Simulation summary

ωB97M-V//ωB97X-D3(BJ) gives the gas-phase dissociation HfCl2(OMe)2 → HfCl2(OMe) + OCH3 (remark: not checked against measurements) a bond dissociation energy at 0 K of 5.23 eV.
binary-encounter-Bethe (BEB) theory on Hartree-Fock orbitals with an ωB97M-V threshold predicts that gaseous GaBr3(SMe2) (name: tribromo(dimethyl sulfide)gallium) (remark: not checked against measurements) has a peak total electron-impact ionization cross section of 22.9 Å² and an electron energy at the peak of the ionization cross section of 67 eV.
RPBE//rev-vdW-DF2 gives the reaction Al(acac)(CH3)* → Al(acac)* + CH3* on Ru(0001) (acac: acetylacetonate) (remark: this method puts whole depositions too far uphill) a reaction energy (each species adsorbed separately) of 0.58 eV.
HSE06 gives the vacancy complexed with the vacancy in C (space group Fd-3m) (charge +1, spin 1/2, about Cs symmetry, nucleus: C with 4 C at 1.54 to 1.56 Å, 2.43 Å from the atom with the most spin, mean of 2 alike, the lower in isotropic coupling's size of 2 such) (remark: may be spin-contaminated) an isotropic ¹³C hyperfine coupling a of 21.9 MHz, an axial ¹³C hyperfine coupling b (A∥ = a + 2b) of 3.05 MHz, a net spin on the atom (in its Voronoi cell) of 0.024 electrons, a net s spin on the atom (in its PAW sphere) of 0.003 electrons and a net p spin on the atom (in its PAW sphere) of 0.015 electrons.
scalar-relativistic MP2 predicts that an isolated pair of neutral Ti and Hg atoms (lowest electronic state found, classical scattering by the repulsive part of the potential, by centre-of-mass energy) (remark: not checked against measurements) has a momentum-transfer cross section (at 100 eV) of 4.60 Å².
LAK on r²SCAN geometries gives a Zn atom (bonded to 5 O; 3.48 Å from the defect) at an O vacancy (charge 0; the missing O was bonded to 2 Ga and 1 Zn; nearest metals Ga at 2.3 Å, Zn at 2.7 Å, Ga at 3.1 Å, Ga at 3.2 Å and Zn at 3.5 Å) in glassy InGaZnO4 (remark: such values missed their lab check; a learned potential made the glass; includes a lasting rearrangement of the glass) a quadrupole coupling C_Q of ⁶⁷Zn of 11.2 MHz.
PBEsol on rescaled r²SCAN geometries predicts that interstitial He diffusion in intermetallic RuAl (space group Pm-3m) (remark: not checked against measurements; the barrier differs much at the rougher settings that chose the path) has a migration barrier for diffusion in three dimensions (without zero-point energy) of 0.37 eV and a migration barrier for diffusion in three dimensions (with zero-point energy from r2SCAN) of 0.36 eV.
TASK on r²SCAN geometries gives heavily doped InGaZnO4 (R3m) in which 1.4×10²¹ hydrogen atoms per cm³ replace 2.78% of the oxygen atoms (crystal with Ga and Zn in separate layers, periodic array of neutral dopants, site beside 1 Ga and 3 Zn, at the undoped r2SCAN lattice, site symmetry m, no spin-orbit coupling) (remark: not checked against measurements) a Fermi level above the conduction band edge of 1.064 eV.